Calculated properties

Crystal	Case	Functional	Remark	Result
bare a-InGaZnO4	Cl atom (bonded to Ga of the surface) of reacted SiCl4 (split into Cl3Si (on O and Zn) and Cl (on Ga)), coverage 0.86 per nm²	r2SCAN+rVV10	one small patch, and a learned potential made the glass; other products may be lower	interatomic distance of the Cl-Ga bond (adsorbate to substrate) 2.13 angstrom; vertical distance above the highest heavy atom of the adsorbate-free surface 0.7 angstrom
Si(100)-(2×1) with the dangling bond of every dimer atom saturated by one H	Cl atom (in Cl3Ga; bonded to Ga; one of 2 alike) of reacted GaCl3 (inserted into a surface Si-Si bond), coverage 0.85 per nm²	r2SCAN+rVV10	other products may be lower	bond length d(Cl-Ga) 2.15 angstrom; vertical distance above the highest heavy atom of the adsorbate-free surface 3.4 angstrom